Q: What does PET-OMAD-S (machine-learned potential) give for In2AlGa5P6Sb2 (Cm)?
A: The polycrystalline longitudinal sound velocity is 4.824 km/s, the polycrystalline transverse sound velocity is 2.602 km/s and the elastic-constant Debye temperature TD is 302.1 K.

Task: estimate the DFT (r2SCAN) result for Ba₂MnSi₃ (Fmmm).
Answer: density of states within about 0.4 eV of the Fermi energy 0.452 states/eV per atom, DOS spin polarization near EF -27.55 % and highest spin moment of any atom 4.033 Bohr magnetons

Q: What does HISS give for the Rh₂ZnB (110) surface (Cmcm) (13.9 Å thick)?
A: The density of states within about 0.2 eV of the Fermi energy is 0.227 states/eV per atom.

Task: estimate the hybrid DFT (HSE06) result for the (010) surface of Ga4N3As (Cm) (8.4 Å film).
Answer: IP 5.42 eV

Q: What does hybrid DFT (HSE06) give for Cl substituting for Te (site 3 of 3) in Cd5HgTe6 (P1) (1 in 18)?
A: The calculated maximum bandgap in the neighbourhood of the Fermi energy is 1.096 eV and the calculated gap between the highest occupied and lowest unoccupied levels is 0.000 eV.

Task: estimate the DFT (PBEsol) result for Nb substituting for Hf in Hf4CuSi (P4/mcc) (1 in 16).
Answer: substitutional energy 0.15 eV

Task: estimate the PET-OMat-S (machine-learned potential) result for an Arᵢ× center in Mg₁₂AuIn₃ (P4/mmm) (32-atom simulation cell, with respect to the elemental phases).
Answer: formation energy E_f 3.11 eV

Task: estimate the DFT (PBEsol) result for ordered Hf₀.₅Ti₁.₅Pt₃ (Amm2).
Answer: V/N 15.9 Å3/atom

Q: What does DFT (r2SCAN) give for the La₃Ga₃Ge (010) surface (Imm2) (4.4 Å thick)?
A: The density of states within about 0.2 eV of the Fermi energy is 0.644 states/eV per atom.

Q: What does MACE-MPA-0 (machine-learned potential) give for the (010) surface of WVO4 (Pbcn) (5.5 Å film) (remark: not the ground state)?
A: The surface energy γ is 1.14 J m⁻².

Task: estimate the optB88-vdW result for the Pt₂NiCu₅ (112̄0) surface (R3m) (6.6 Å thick).
Answer: total magnetic moment per atom 0.09 μB/atom

Q: What does hybrid DFT (HSE06) give for Zr3V3C (Fd-3m)?
A: The density of states within about 0.4 eV of the Fermi energy is 0.955 states/eV per atom.

Task: estimate the DFT (r2SCAN) result for a W_Ti× center (site 2 of 2) in Ti₂TaW₂N₅ (P3m1) (40-atom simulation cell, with respect to the elemental phases).
Answer: formation energy E_f 1.79 eV

Task: estimate the r²SCAN+rVV10 result for the NiCuAl₂ (112̄0) surface (R3m) (4.1 Å thick).
Answer: work function φ 4.37 eV

Q: What does DFT (r2SCAN) give for MnCoNiSe₃ (P2₁/m) (remark: doubtful)?
A: The density of states within about 0.4 eV of the Fermi energy is 0.553 states/eV per atom, the DOS spin polarization near EF is 30.79 % and the highest spin moment of any atom is 3.814 Bohr magnetons.

Q: What does DFT (LDA) give for a S_Cl center in a sheet of LiO₂Cl (1 out of 8)?
A: The total magnetic moment per cell is 1 Bohr magnetons and the highest spin moment of any atom is 0.313 Bohr magnetons.

Task: estimate the BEEF-vdW result for a neutral H interstitial in Ba2SnBi2 (P4/mbm) (30-atom cell).
Answer: density of states within about 0.4 eV of the Fermi energy 0.467 states/eV per atom

Task: estimate the r²SCAN+SOC result for BaCa2Mg (C2/m).
Answer: density of states within about 0.4 eV of the Fermi energy 1.052 states/eV per atom

Q: What does rev-vdW-DF2 give for YFeI (C2/m)?
A: The V/N is 25.8 Å3/atom.

Q: What does DFT (PBEsol) give for a P_S center (site 1 of 8) in BeCdZn₂S₄ (Cm) (1 out of 16)?
A: The calculated gap between the highest occupied and lowest unoccupied levels is 0.000 eV.

Q: What does DFT (r2SCAN) give for a neutral Ge-on-Si antisite (site 4 of 6) in SnGeSi6 (P3m1) (32-atom cell, from the pure elements)?
A: The formation energy E_f is -0.02 eV.

Task: estimate the OFR2 result for YLuSc₂InN₅ (C2).
Answer: calculated band-gap energy 0.92 eV

Q: What does AM05 give for Fe₂Co₅Ni₃ (P3m1)?
A: The density of states within about 0.4 eV of the Fermi energy is 1.354 states/eV per atom, the DOS spin polarization near EF is -32.16 % and the highest spin moment of any atom is 2.213 Bohr magnetons.

Q: What does PET-OMat-S (machine-learned potential) give for MgSc₅CuNi₅ (Cm)?
A: The polycrystalline transverse sound velocity is 2.758 km/s and the elastic-constant Debye temperature TD is 366.4 K.

Task: estimate the MACE-MPA-0 (machine-learned potential) result for Sc2Pt2Ga (Immm).
Answer: E_f -1.06 eV/atom

Q: What does hybrid DFT (HSE06) give for AlB2-type ThSi₂?
A: The density of states within about 0.4 eV of the Fermi energy is 0.451 states/eV per atom.

Task: estimate the optPBE-vdW result for a Nb_V center (next to 8 Pd and 4 V) in V₃Pd₅ (Cmmm) (1 out of 12).
Answer: density of states within about 0.4 eV of the Fermi energy 1.133 states/eV per atom

Q: What does hybrid DFT (HSE06) give for the Cs₂ZnSnTe₄ (100) surface (I4̄2m) (18.0 Å thick)?
A: The calculated direct band gap is 1.898 eV.

Q: What does DD-RSH-CAM give for a V_O× center (next to 1 Al, 1 Ga and 2 Ni) in NiGaAlO₄ (Imma) (supercell size: 28 atoms) (remark: not the ground state)?
A: The calculated maximum bandgap in the neighbourhood of the Fermi energy is 3.418 eV, the calculated gap between the highest occupied and lowest unoccupied levels is 3.418 eV, the total magnetic moment per cell is 8 Bohr magnetons and the highest spin moment of any atom is 1.831 Bohr magnetons.

Task: estimate the PBEsol+SOC result for Ta substituting for Pb in rock-salt PbSe (Fm-3m) (1 in 16) (remark: doubtful).
Answer: total magnetic moment per cell 0.936 Bohr magnetons

Q: What does sX-LDA give for a neutral H interstitial in CdHgZn4S6 (P3m1) (36-atom cell)?
A: The calculated maximum bandgap in the neighbourhood of the Fermi energy is 1.116 eV and the calculated gap between the highest occupied and lowest unoccupied levels is 0.000 eV.

Q: What does DFT (r2SCAN) give for an Oᵢ× center in HfZr₂C₂N (P3m1) (supercell size: 24 atoms)?
A: The largest host-atom relaxation distance is 0.282 angstrom.